Computed values

r2SCAN + spin-orbit coupling gives Li2Cs2P2Se6 in C2/m a r2SCAN-calculated gap including spin-orbit effects of 1.80 eV.
r2SCAN + spin-orbit coupling predicts that FrLiMgTe2 in I-4m2 has a r2SCAN-calculated gap including spin-orbit effects of 2.66 eV.